DFT results

According to rev-vdW-DF2, atomic N adsorbed on bare NiSi(010), in the setting Pnma, whose b is the shortest axis (θ = 0.89 nm⁻²) (remark: the thin slab distorts; the surface is metastable, as it has a lower form) has a shortest N_ads–Si_surf bond distance of 1.74 angstrom. According to rev-vdW-DF2, CH3NH on the mixed cobalt/silicon-terminated CoSi2 (110) surface has a smallest bond length between N of the adsorbate and Si of the surface of 1.93 angstrom, a C-H bond length of the adsorbed species of 1.10 angstrom, a C-N bond length of the adsorbed species of 1.48 angstrom and a N-H bond length of the adsorbed species of 1.03 angstrom. At the rev-vdW-DF2 level, NH3 adsorbed on Si-terminated PtSi(011) (axes b < a < c) shows a smallest bond length between N of the adsorbate and Si of the surface of 1.95 angstrom and a N-H bond length of the adsorbed species of 1.03 angstrom. According to r2SCAN+rVV10, aniline adsorbed on dried amorphous SiO2, with strained, exposed Si and 1.4 free OH per nm² (molecular adsorption, coverage 0.69 nm⁻²) (remark: one small patch, and a learned potential made the glass; the surface is metastable, as it has a lower form) has a shortest N_ads–Si_surf bond distance of 1.92 angstrom, a largest change in C-N bond length on adsorption of 0.077 angstrom, a largest-magnitude change in C-C bond length on adsorption (signed) of -0.013 angstrom and a largest change in N-H bond length on adsorption of 0.012 angstrom.